DFT results

| Compound | Symmetry | Method | Largest atomic moment [μB] | Magnetisation [T] | Lead of parallel spins over the best other order [meV per magnetic atom] |
|---|---|---|---|---|---|
| Na2HgPdF6 | P21/c | r²SCAN | 1.39 | 0.00 | -5 |